DFT results

| Formula | Symmetry | Method | ε_2 at 3 eV excluding the intraband (Drude) term | ε_2 at 5 eV excluding the intraband (Drude) term |
|---|---|---|---|---|
| Mg2 Ni3 Rh1 | P6_3/mmc, #194 | r²SCAN | 12 | 7.4 |
| Co2 La1 Si2 Sr1 | P4mm, #99 | r²SCAN | 10 | 4.7 |